At the ωB97X-D3(BJ) level, gaseous SnBr3 (name: tin tribromide) shows a Sn Hirshfeld charge of 0.41 e, a Hirshfeld partial charge on each bromine atom of -0.14 e, a Sn Hirshfeld spin population of 0.53 and a per-atom Br Hirshfeld spin population of 0.16.
At the r²SCAN level, an intact O2 molecule in the interstitial space of amorphous In–Ga–Zn oxide (In/Ga/Zn = 1/2/1) (at a site beside a void where it rests at charge 0 as a triplet O2 molecule, with O bonded to no metal, and O bonded to no metal) (remark: a learned potential made the glass; not checked against measurements, and a related check on crystals missed; one site in one model; includes a lasting rearrangement of the glass) shows a correlation energy U including structural relaxation of -0.33 eV.
According to PBEsol ΔSCF on r2SCAN+rVV10 geometries, an N atom (in H3N2Ru; bonded to H, N and Ru; accepting an H bond from O) of the adsorbed product of the step O-Ru(C5H5)* + N2H4 → O-Ru(NHNH2)* + CpH (earlier: RuCp2 binds at O-H and loses Cp as CpH) on α-cristobalite SiO2(101) surface with 4.9 single silanol groups per nm² (coverage 0.61 per nm²) (remark: its lab check passed, but had no case like this; the product may have lower forms) has an EB(N 1s) (adsorbate-free surface E_vac = 0, calibrated to one experimental line) of 405.46 eV.
According to HSE06, a substitutional C impurity at the N site (C_N) in wurtzite AlN (net spin 1 μB at charge 0 and 0 μB at charge -1) (remark: this level is far from its measurements; such barriers missed their lab check, and real ones can be far lower) has a Marcus activation energy for hole capture by the defect in charge state -1 of 0.25 eV.
At the r2SCAN+rVV10 on rescaled r2SCAN geometries level, interstitial He in TiN [Fm-3m] (under 1 bar of He, if no compound forms) (remark: not checked against measurements) shows a log₁₀ ceq (dissolved He atoms per host atom, T = 100 °C) of -75.9, a log₁₀ ceq (dissolved He atoms per host atom, T = 400 °C) of -45.0 and a log₁₀ ceq (dissolved He atoms per host atom, T = 800 °C) of -30.8.
According to HSE06, an O atom (bonded to 2 Al at 1.69 to 1.73 Å with an angle of 120°; 3.4 Å from the defect's centre; 4.9 Å into the amorphous Al2O3 from the interface at the Ga face (0001) of Al0.25Ga0.75N) at an O vacancy (charge 0; 3.9 Å into the amorphous Al2O3 from the interface at the N face (000-1) of Al0.25Ga0.75N) in a stack of Al2O3 on (0001)-oriented Al0.25Ga0.75N (remark: one small model of the interface; the glass has partly ordered) has an IAO partial charge on O in the ground state of -0.96 e.
At the ωB97X-D3(BJ) level, gaseous AsOF (name: fluorooxoarsenic) shows an ω_harm (mode 1 of 3, numbered by increasing wavenumber) of 320 cm-1, an ω_harm (mode 2 of 3, numbered by increasing wavenumber) of 676 cm-1 and an ω_harm (mode 3 of 3, numbered by increasing wavenumber) of 1092 cm-1.
At the harmonic transition-state theory on r2SCAN+rVV10//rev-vdW-DF2 level, the reaction MoO2(CH3)F* → MoO2F* + CH3* on Mo(110) (remark: the same calculation in rev-vdW-DF2 missed its lab check on barriers) shows a log10 k_fwd (s⁻¹) at 200 °C of 10.8, a log10 k_fwd (s⁻¹) at 300 °C of 11.2, a log10 k_fwd (s⁻¹) at 400 °C of 11.5 and a log10 of the reverse rate coefficient in s⁻¹ per surface site at 300 °C, for unit coverages of the reacting species of 5.2.
According to r2SCAN-D4//ωB97X-D3(BJ), gaseous SiClI (name: chloroiodosilylene) (remark: this method's mean absolute error is over its lab check's limit) has a vertical IP of 9.15 eV.
At the rev-vdW-DF2 with spin-orbit coupling level, 3R-stacked bilayer WSe2 (AbA BcB) (under a vertical pressure of 2 GPa, sites lettered from the bottom, anions in capitals) (remark: not checked against measurements) shows a VBM at Γ relative to the vacuum level above of -5.080 eV, a layer-projected weight of the valence band maximum (VBM) on layer 1 from the bottom of 46 %, a layer-projected weight of the valence band maximum (VBM) on layer 2 from the bottom of 54 %, a vacuum-aligned CBM at fractional position 0.56 along Γ→K (top-side vacuum reference) of -4.031 eV, a share of the CBM partial charge density in layer 1 from the bottom of 63 % and a share of the CBM partial charge density in layer 2 from the bottom of 37 %.
At the TASK level, an N vacancy near the interface of Si3N4 on the polar faces of GaN (5.5 Å into the amorphous Si3N4 from interface 1, the Ga face, (0001), of GaN against Si3N4, at a site bonded to 3 Si) (remark: one site in one model; a metastable level in HSE06; includes a wider rearrangement of the stack; the defect moves or rebonds away from this site; not converged with the cell's size; the same calculation in HSE06 missed its lab check) shows a 0/-1 CTL relative to the GaN VBM of 1.63 eV.
According to rev-vdW-DF2, the band of the bend of H bonded to two Ge (mixed with the bend of GeH bonded to two Ge; the lower in wavenumber of 2 such; one mode per cell) at the reacting site after the step H* + H* → H2(g) (with both atoms from the first of two neighbouring top atoms that aren't dimerised (GeH-H and GeH-H); each site atom also has an outer H) on (2×1) phase of H-covered Ge(001) (2.6 nm² cell) (remark: not checked against measurements; the product may have lower forms) has an IR intensity per cell from the dynamic dipole normal to the surface of 0.0 km/mol.
At the B3LYP-D4/C-PCM level, the second transition state in the aqueous cleavage of the Ge-H bond of GeH(SiH3)F-H (a cluster model of SiGe) by HF2⁻ (3 further explicit waters, etchant at 1 mol/L, associative path; at this point: Ge-H breaks and H transfer) shows a Ge–H(leaving group) distance of 1.960 Å and an imag. freq. (abs. value) of 542 cm-1.
At the transition-state theory on r2SCAN+rVV10 level, the reaction O-H* + Sn(OMe)4 → O-Sn(OMe)3* + MeOH (first ligand exchange) on hydroxylated wurtzite ZnO(0001) surface with a bridging OH density of 5.6 nm⁻² (1.08 nm² cell) (remark: this method missed its lab check on barriers; other bonds change too; the polar slab has an unscreened field; the products lie above the transition state) shows a base-10 logarithm of the rate constant (s⁻¹) at 100 °C, with the adsorbed state as the initial state of 5.5, a base-10 logarithm of the rate constant (s⁻¹) at 200 °C, with the adsorbed state as the initial state of 7.2, a base-10 logarithm of the rate constant (s⁻¹) at 300 °C, with the adsorbed state as the initial state of 8.4 and a base-10 logarithm of the rate constant (s⁻¹) at 400 °C, with the adsorbed state as the initial state of 9.2.
According to binary-encounter-Bethe (BEB) theory on Hartree-Fock orbitals with an ωB97M-V threshold, gaseous SiCl(OEt) (name: chloro(ethoxo)silicon) (remark: not checked against measurements) has a total cross section for ionization by electron impact at 70 eV of 12.6 Å², a total cross section for ionization by electron impact at 100 eV of 12.2 Å², a total cross section for ionization by electron impact at 200 eV of 9.69 Å², a total cross section for ionization by electron impact at 500 eV of 5.66 Å² and a total cross section for ionization by electron impact at 1000 eV of 3.43 Å².
At the HISS + transition-state theory with r2SCAN prefactors level, interstitial H in amorphous Ga-Zn-O with an Ga/Zn atomic ratio of 5/1 (174-atom sample no. 6) (remark: a learned potential made the glass; the activation energy is too high, to judge by measurements) shows a log10 of the defect diffusion coefficient in cm²/s at 100 °C, with the Fermi level at the CBM and trapping at charge -1 of -28.6, a log10 of the defect diffusion coefficient in cm²/s at 200 °C, with the Fermi level at the CBM and trapping at charge -1 of -22.6, a log10 of the defect diffusion coefficient in cm²/s at 300 °C, with the Fermi level at the CBM and trapping at charge -1 of -18.7 and a log10 of the defect diffusion coefficient in cm²/s at 400 °C, with the Fermi level at the CBM and trapping at charge -1 of -15.9.
According to HISS, interstitial O in amorphous Ga-Zn-O with an Ga/Zn atomic ratio of 2/1 (at a site where it rests at charge 0 as a peroxide ion, with O bonded to Zn at 1.94 Å, Ga at 2.20 Å, and O bonded to Ga at 1.90 Å, Zn at 2.00 Å) (remark: a learned potential made the glass; not checked against measurements, and a related check on crystals missed; a single hole may be bound too weakly; one site in one model) has a (0/-1) level's depth below the conduction band minimum of 1.18 eV, a (-1/-2) level's depth below the conduction band minimum of 2.04 eV, a (0/-1) level relative to the valence band maximum of 3.05 eV and a (-1/-2) level relative to the valence band maximum of 2.19 eV.
According to HSE06, a Ga vacancy (V_Ga) in InGaZnO4 [P2/m, No. 10] (with its cations ordered, in its lowest form at each charge) (remark: a doubtful state; an unsure charge correction; not checked against measurements) has a shift per unit pressure of the (0/-3) defect level measured from the valence band edge, ET − EV of -1 meV/GPa and a pressure dependence of the (0/-3) level depth below EC, d(EC − ET)/dP of 24 meV/GPa.
According to PBE0-D3(BJ)//ωB97X-D3(BJ), gaseous OPh (name: phenoxyl radical) has an AIE of 8.71 eV.
At the r2SCAN ΔSCF on r2SCAN+rVV10 geometries level, a Si atom (in H7NSi3; bonded to 3 H and N, and to Ti of the surface) of reacted trisilylamine (split into H8NSi3 (on Si and Ti) and H (on Si and Ti)) on bare TiSi2 (001) substrate (C54 phase) (coverage 0.64 per nm²) (remark: its lab check passed, but had no case like this; the thin slab distorts; the surface is metastable, as it has a lower form; other products may be lower) shows a Si 2p3/2 binding energy (referenced to the Fermi level, calibrated to one measured line) of 101.32 eV, a ΔEB(Si 2p3/2) relative to the substrate line of 2.34 eV, an initial-state contribution to the Si 2p3/2 core-level shift relative to the substrate peak of 1.07 eV and a relaxation contribution to the Si 2p3/2 chemical shift with respect to the substrate peak of 1.27 eV.
According to LAK on r2SCAN geometries, H-substituted In2O3 (Ia-3, 4.17% of the O sublattice, dopant concentration 1.9×10²¹ cm⁻³) (periodic array of neutral dopants, at the undoped r2SCAN lattice, no spin-orbit coupling) (remark: the same calculation in HSE06 missed its lab check) has a calculated band gap change of the undoped host at the same electron concentration in a jellium background of -0.014 eV, an absorption-edge blueshift for the pristine host with as many added electrons and a uniform compensating background of 1.671 eV, an optical effective mass for the same electron doping modelled by a uniform neutralising background instead of dopants of 0.462 mₑ and an unscreened plasma frequency of the undoped host with the same number of electrons in a jellium background of 2.39 eV.
At the TASK level, an N vacancy near the interface of Si3N4 on the polar faces of Al0.25Ga0.75N (3.3 Å into the Al0.25Ga0.75N from interface 2, the N face, (000-1), of Al0.25Ga0.75N against Si3N4, at a site bonded to 1 Al + 3 Ga) (remark: one site in one model; not converged with the cell's size; the same calculation in HSE06 missed its lab check) shows a +3/+1 CTL relative to the Al0.25Ga0.75N VBM of 0.30 eV.
According to PBE0-D3(BJ)//ωB97X-D3(BJ), the gas-phase insertion NbH3Cp2 + SiH2 → NbH2(SiH3)Cp2 (remark: the same calculation in ωB97M-V missed its lab check on transition metals' reaction enthalpies) has a H(products) − H(reactants) at 298 K of -292.0 kJ/mol.
According to LDA, polar orthorhombic (Pca21) HfO2 ((101) film at 0% biaxial strain, single domain, axis 1 the long one and 3 along the polarization as counted from fluorite) (remark: not checked against measurements) has an elastic tensor component C11 of 434 GPa, an elastic tensor component C22 of 420 GPa, an elastic tensor component C33 of 404 GPa, an elastic tensor component C23 of 141 GPa, an elastic tensor component C13 of 136 GPa and an elastic tensor component C12 of 174 GPa.